Simulation summary

| Crystal | Space group | Case | Functional | Result |
|---|---|---|---|---|
| trigonal In2GaPAs2 | P3m1 | Mg substitutional on In (Mg_{In}) (next to 3 As and 1 P), site fraction 1/8 | GGA-PBE | energy of substitution 0.0 eV |
| I3ClF12 | Cm | - | rev-vdW-DF2 | E_mix (ref. IF3 and ClF3, both Cmc21) 7.705 meV/atom; harmonic average of the effective mass of holes over crystal directions 1.632 m_e |
| anti-NiAs-type niobium nitride (11-20) | - | thickness t = 6.0 Å | r²SCAN+D3(BJ) | surface formation energy 3.3 J/m2 |
| tetragonal BaMgSi (100) | P4/nmm | thickness t = 9.2 Å | PET-OMAD-S (machine-learned potential) | surface formation energy 0.7 J/m2 |